Crystal	Theory	Remark	Result
CH₂NH₂* fragmentation step giving CH₂* + NH₂* on an Mo(110) slab	RPBE//rev-vdW-DF2	-	forward activation barrier from the adsorbed reactant 0.81 eV
CH₃OH* dissociation to CH₃O* + H* at the (10-11) surface of ruthenium	r2SCAN+rVV10//rev-vdW-DF2	the same calculation in rev-vdW-DF2 missed its lab check	forward activation barrier from the adsorbed reactant 0.53 eV; transition-state energy relative to the gas-phase reactant -0.44 eV
AlH₃Cl* dissociation to AlH₃* + Cl* at the (111) surface of iridium	rev-vdW-DF2	this method missed its lab check; a bond is so stretched that an adsorbate may be little more than its pieces; the barrier may be far too high, as the path may not begin at the reactant's lowest pose	forward activation barrier from the adsorbed reactant 1.29 eV
loss of SiH from adsorbed cyclo[CH(SiH)CHCHCHCH] to give Cp(ads) and SiH(ads) on hexagonal MoSi₂(10-11) terminated by silicon	rev-vdW-DF2	this method missed its lab check	forward activation barrier from the adsorbed reactant 0.82 eV